Computed values

- the gas-phase protolysis WOCl3F + HCl → WOCl4 + HF: transition-state theory with Eckart tunneling on CCSD(T)//ωB97X-D3(BJ) (remark: the same calculation in ωB97M-V missed its lab check on rates; its basis overbinds saddles with such heavy atoms, so the barrier is probably too low) log10(k_∞/cm³ molecule⁻¹ s⁻¹) at 100 °C -20.5, log10(k_∞/cm³ molecule⁻¹ s⁻¹) at 200 °C -19.1, log10(k_∞/cm³ molecule⁻¹ s⁻¹) at 300 °C -18.1, log10(k_∞/cm³ molecule⁻¹ s⁻¹) at 400 °C -17.4
- Ru2Al3 (I4/mmm, no. 139), Mg(Ru), Δμ_i ≤ 0 and vacancy E_f ≥ 0 as the only bounds on the rich limits, no limits from other compounds: r2SCAN meta-GGA (remark: not checked against measurements) solution energy of Mg under Ru-rich conditions, relative to bulk Mg 2.06 eV, solution energy of Mg under Al-rich conditions, relative to bulk Mg 0.14 eV
- GaN(0001) surface with OH on three out of every four top Ga atoms and H2O on the fourth, reaction O-H* + Si2Cl6 → O-Si(SiCl3)Cl2* + HCl (first ligand exchange; SiCl3 = trichlorosilyl), in-plane supercell area 1.05 nm²: transition-state theory on HSE06-D3(BJ)//r²SCAN+rVV10 (remark: r2SCAN+rVV10 missed its lab check on barriers; the polar slab has an unscreened field) log10 r (r in s⁻¹ per free site), from the gas phase at 1 Torr and 100 °C -0.5, log10 r (r in s⁻¹ per free site), from the gas phase at 1 Torr and 200 °C -0.5, log10 r (r in s⁻¹ per free site), from the gas phase at 1 Torr and 300 °C -0.5, log10 r (r in s⁻¹ per free site), from the gas phase at 1 Torr and 400 °C -0.4
- m-hafnium dioxide, H(i)–Si(Hf) pair, spin state with total moment 0 μB for defect charge +1 and 1 μB for defect charge 0: r2SCAN meta-GGA (remark: one charge is never the lowest (negative U); this method missed its lab check) (+/0) level relative to the valence band maximum 3.63 eV, donor ionization energy (+/0) 0.95 eV
- MgZnO2 (Pmc2₁) with 6.25% Sb substitution for Mg (1.3×10²¹ cm⁻³), ordered (non-random) alloy, ordered array of neutral dopants, undoped-host r2SCAN cell, site point group Cs, SOC off: r2SCAN meta-GGA (remark: not checked against measurements; another form is close in energy, and other methods may prefer it) mean energy of the Sb p level in the conduction band relative to the VBM 4.60 eV, bottom of the Sb p level in the conduction band (above the valence band edge) 4.05 eV, top of the Sb p level in the conduction band above the valence band edge 5.44 eV, percentage filling of the Sb-p level within the conduction band 0.0 %, share on Sb of the Sb p level in the conduction band 33 %
- amorphous 2:3:1 indium-gallium-zinc oxide, O atom (bonded to 1 In and 3 Ga; 2.86 Å from the defect) at an O vacancy holding two H (charge 0; as two H on metals; the missing O was bonded to 1 In, 2 Ga and 1 Zn; nearest metals Ga at 2.0 Å, Ga at 2.2 Å, In at 2.3 Å, Zn at 2.8 Å and Ga at 3.4 Å): HSE06 on r²SCAN geometries (remark: such values missed their lab check; a learned potential made the glass) ¹⁷O quadrupole coupling C_Q (eQV_zz/h) -2.78 MHz
- amorphous 1:3:6 indium-gallium-zinc oxide, Zn atom (with a share of the trapped electrons; neighbours O at 1.94, 1.95 and 2.01 Å; nearest metal In at 2.56 Å; 3.58 Å from the defect) at interstitial H (charge -1; as a hydroxyl; nearest metals Zn at 2.3 Å, Zn at 2.4 Å, Ga at 2.6 Å, Zn at 2.6 Å and In at 3.0 Å): r2SCAN meta-GGA (remark: such values missed their lab check; a learned potential made the glass; metals trap two of the electrons, and in HSE06 such forms are almost never as stable as charge +1; includes a lasting rearrangement of the glass) zinc-67 quadrupolar coupling C_Q 13.5 MHz, electric-field-gradient (EFG) asymmetry η 0.39
- amorphous SiO2 of ordinary density, built by bond switching, one Xe atom, at one cell's bottleneck, in a ring of 7 Si and 7 O atoms, centred 2.21 Å from the nearest atom of the undisturbed glass, closest contact Xe to O 2.74 Å: transition-state theory on r²SCAN+rVV10 (remark: not checked against measurements; the glass is a bond-switching model; uncertain by an order of magnitude or more; a real film may be far more permeable) log₁₀[P/(mol m⁻¹ s⁻¹ Pa⁻¹)] (that cell, dilute gas, 25 °C) -53.2, log₁₀[P/(mol m⁻¹ s⁻¹ Pa⁻¹)] (that cell, dilute gas, 200 °C) -38.9, log₁₀[P/(mol m⁻¹ s⁻¹ Pa⁻¹)] (that cell, dilute gas, 400 °C) -31.7, log₁₀[P/(mol m⁻¹ s⁻¹ Pa⁻¹)] (that cell, dilute gas, 900 °C) -24.4
- β-phase Si3N4(0001) with NH2 at 6.0 and NH at 6.0 per nm², following replacement of 4.0 NH2 per nm² with Cl, one impact of a neutral 25 eV Ar atom, 0° incidence, line of flight 1.45 Å from Cl located 0.3 Å above the top and 1.65 Å from H located 0.8 Å under the top, surface temperature 0 K, at the frame of greatest force on the projectile: RPBE on r²SCAN geometries (remark: not checked against measurements; one trajectory, not a mean) E_pot relative to the resting slab plus the isolated projectile 9.93 eV
- a-GaZnO (Ga:Zn = 1:2), Zn atom (bonded to 4 O at 1.90 to 2.04 Å), quenched structure 4, no defects: r²SCAN with semicore states (remark: such values missed their lab check; a learned potential made the glass; the sign means little, as η is near 1) zinc-67 quadrupolar coupling C_Q 23.9 MHz
- GaAlSb2 (P-4m2), Pd on Ga's site, an ordered alloy: DD-RSH-CAM (remark: spin-orbit coupling matters here, and is left out; may be too deep; less sure for a partly filled d or f shell; a lower state may be missing) acceptor ionization energy (0/-) 0.45 eV, (0/-) level's depth below the conduction band minimum 0.71 eV, (-/2-) level relative to the valence band maximum 0.82 eV, (-/2-) level's depth below the conduction band minimum 0.34 eV
- initially clean Ir(100) after adsorption of 13.6 Cl atoms per nm², reaction Cl(g) → Cl(surface), 1.18 nm² slab cell: r²SCAN+rVV10 (remark: this method missed its lab check; a rebuilt layer, which a real surface needn't reach) average ΔE of reaction over the coverage range from zero to the present coverage -2.90 eV
- free-standing (100) slab of polar orthorhombic (Pca21) Hf0.5Zr0.5O2 with 6 cation layers, P ∥ c, alternating Hf/Zr planes, 1×2 supercell, unpassivated, 2 Nd_Hf + 1 V_O per 51 Å² cell, dopants in the topmost cation layer of the face with the lower pre-doping vacuum level: LDA on r²SCAN+rVV10 geometries (remark: the same calculation in r2SCAN+rVV10 missed its lab check; the doped film is only metastable; the doped film is only metastable with the dopants in the middle) segregation energy relative to the film centre, negative if favourable -0.863 eV per Nd
- fluorinated bixbyite Y2O3(111) at 9.3 F/nm², etch step *YF2 + HCl(g) → *YF2-Cl + H (on 1 O) (HCl splitting its H-Cl bond), site Y initially bonded to O at 2.20, 2.22, 2.28, 2.33 Å and F at 2.29, 2.38 Å, 1.94 nm² cell: r²SCAN+rVV10 (remark: the surface has many forms, and lower ones may exist) vibrational zero-point correction to ΔE_ads of the unreacted molecule 0.05 eV, ZPE correction to the reaction energy (separated reactants → product) 0.14 eV
- copper (Cu) (Fm-3m, no. 225), Ag-P complex formed by replacing two Cu atoms with one Ag and one P, 108-site cell, d_pair = 4.38 Å, site-to-site distance 4.37 Å, 2 host neighbors in common: PBEsol on rescaled r²SCAN geometries (remark: the same calculation in r2SCAN missed its lab check on indium's pairs in Cu and Ag) E_b (positive if bound) 0.003 eV
- O/TiN(111) (1 ML in bulk-continuation N sites, 1/3 of the O present as OH), C atom (bonded to 3 F and C; one of 2 alike) of intact adsorbed hexafluoroacetylacetone (enol), adsorbed at a surface density of 1.08 × 10¹⁴ per cm²: RPBE ΔSCF on r²SCAN+rVV10 geometries (remark: not checked against measurements; an idealized termination; a bond of the surface opens) core-level C 1s binding-energy shift (relative to C bonded to 3 F and C in gaseous Hhfac, a mean over 2 such atoms, after adding the adsorbate-free surface's work function) -3.56 eV
- regular Al atom (as a self-trapping site) near the interface of amorphous Al2O3 on amorphous InGa3Zn2O8, distance to interface 1 = 1.8 Å, in a-Al2O3, O coordination number 4: TASK (remark: one site in one model; shallow levels aren't counted) Fermi-level-independent charge state in the band gap of amorphous InGa3Zn2O8 0.00 e
- GaAs (F-43m) with Ca on 6.25% of the Ga sites (1.4×10²¹ cm⁻³), periodic array of neutral dopants, at the undoped r2SCAN lattice, no spin-orbit coupling: HSE06 on r²SCAN geometries (remark: not checked against measurements) fraction of spectral weight remaining in the unfolded band at the Fermi surface (FS) 64 %, relative Ca weight in the band's Fermi-surface states 4.7 %, Fermi-surface band character from the original atom on the dopant site, before substitution 1.8 %
- diamond-cubic germanium, V(Ge)–B(Ge) pair, spin state with total moment 1 μB for defect charge 0 and 0 μB for defect charge -1: HSE06 hybrid DFT (remark: the spin is unsure; the pair isn't bound at some charges; such values missed their lab check) spectral width of the emission at T = 0 K (e⁻ capture, initial q = 0) 0.08 eV
- antimony-doped 2H-WS2 (P63/mmc) at a doping level of 3.7×10²⁰ atoms/cm³ (1% S-site substitution), periodically doped bulk layered solid, neutral dopants, cell held at the pristine r2SCAN+rVV10 size and shape, no spin-orbit interaction: TASK on r²SCAN+rVV10 geometries (remark: the same calculation in HSE06 missed its lab check) hole optical mass 0.731 m_0, ħω_p 0.833 eV
- diffusion of the Si vacancy along the coincidence interface of Si-terminated CoSi2(111) with bcc Ta(110), CSL-type match of 5:8 surface cells, in-plane rotation 24.7°, Ta strain 0.5% and -1.5%: RPBE (remark: the same calculation in r2SCAN missed its lab check; an idealized interface) migration barrier in the easiest direction minus the bulk's, plus the segregation energy -0.97 eV
- Si2N2O (Cmc21), Fe on Si's site, net spin 3 μB at charge +1 and 4 μB at charge 0: r2SCAN meta-GGA (remark: the spin is unsure; this method missed its lab check) (+/0) level relative to the valence band maximum 0.13 eV, donor ionization energy (+/0) 5.50 eV
- excess Ta atom dissolved in fluorosilicate glass (SiOF) at 7% F, q = +2, ensemble mean over amorphous models, lowest-energy site in each: r2SCAN meta-GGA (remark: this method missed its lab check; the glass is a bond-switching model) nearest-neighbor distance of Ta 1.83 Å
- Si(111):F (one F atop each top-layer Si atom) at an added F coverage of 6.9 per nm², removal of one surface atom as SiF2(g), 1.15 nm² slab cell: rev-vdW-DF2//r²SCAN+rVV10 (remark: not checked against measurements; a rebuilt layer, which a real surface needn't reach; an upper bound) lowest-energy removal cost among the sites examined, any ligands taken off the surface 1.74 eV